Computed values

[r²SCAN] monoclinic MnFe3Au2C2 (space group Pm): average distance from Mn to its 3 nearest neighbors = 1.983 Å, average distance from Fe to its 3 nearest neighbors = 1.935 Å